Calculated properties

According to r2SCAN, monoclinic F$_{10}$Pd$_{3}$ (space group C2/m) has a formation energy of -1.39 eV per atom.
According to r2SCAN, Zr5BeSb3 (space group P63/mcm) has a formation energy of -0.79 eV per atom.